According to PBEsol, monoclinic ZnMg3SeTe3 [Pm, monoclinic] has a lowest optical phonon frequency at Γ (imaginary shown as negative) of 36.98 cm^-1.
According to PET-OMat-S (machine-learned potential), tetragonal AuLa2Sr [P4mm, tetragonal] has a C44 of 17.52 GPa, a Poisson's ratio (Hill) of 0.242, a longitudinal wave velocity of the polycrystalline aggregate of 2.591 km/s, a polycrystalline transverse sound velocity of 1.511 km/s and a θD^el of 153.2 K.
At the r2SCAN level, monoclinic Lu2Se3 (lutetium(III) selenide) [P21/m, monoclinic] (remark: doubtful) shows a static k value of 17.6.
According to PET-OMAD-S (machine-learned potential), tetragonal GaZn2Zr [I4/mmm, tetragonal] has a bulk elastic modulus of 93 GPa.
At the vdW-DF3-opt2 level, orthorhombic SrP [Immm, orthorhombic] shows a lowest optical phonon frequency at Γ (imaginary shown as negative) of 116.3 cm^-1.
At the r2SCAN level, Pb3SnSe4 [C2/m] (on the lattice of Pb3SnS4) shows a mean nearest-neighbour distance of 2.942 Å and an average Se-site bond length (6 nearest neighbors) of 2.968 Å.
At the r2SCAN level, monoclinic Pb2KCsO3 [C2, monoclinic] shows a length of lattice vector a of 12.48 Å, a cell parameter along the b axis of 8.833 Å, a unit cell dimension c of 8.827 Å, a density of 6.082 g/cc, a mean nearest-neighbour distance of 2.402 Å and a lattice parameter β (conventional cell) of 134.6 °.
At the SOGGA level, monoclinic Sn5GeSi3C [Cm, monoclinic] (biaxially strained by -4.5% in the (001) plane) shows a calculated bandgap of 0.00 eV.
According to r2SCAN, tetragonal CsFrAt2 [P4/mmm, tetragonal] (biaxially strained by +0.8% in the (001) plane) has a mean atomic volume of 54.6 A^3/atom.
According to evGW0@r²SCAN, triclinic RbCsHOCl [P1, triclinic] (+1.5% biaxial (001) strain at constant perpendicular cell length) has a calculated bandgap of 6.01 eV.
According to PET-OMAD-S (machine-learned potential), triclinic SnAgF6 [P-1, triclinic] (biaxially strained by +1.5% in the (001) plane) (remark: without LO-TO splitting) has a highest Γ-point phonon frequency of 579 cm^-1.
At the PBEsol level, tetragonal In3HfSc2 [P4/mmm, tetragonal] (remark: doubtful: the cells may be in different spin or electronic states, so their differences needn't come from the stated change) shows a density of states within about 0.4 eV of the Fermi energy of 0.829 states/eV per atom.
According to HSE12, orthorhombic ZrSe [Cmcm, orthorhombic] has a calculated bandgap of 0.00 eV.
According to r2SCAN, half-Heusler lithium zinc arsenide [F-43m, cubic] ([110] axis strained uniaxially by +1%) has a mean atomic volume of 17.3 A^3/atom.
According to PBEsol, monoclinic Ga2Au2SeTe3 [C2, monoclinic] has a density of 7.347 g/cc, a mean nearest-neighbour distance of 2.567 Å, a length of lattice vector a of 13.42 Å, a cell parameter along the b axis of 6.127 Å, a unit cell dimension c of 6.112 Å and a lattice parameter β (conventional cell) of 116.5 °.
At the HSE06 level, monoclinic TiCu2Se3 [C2/m, monoclinic] shows a calculated bandgap of 0.89 eV.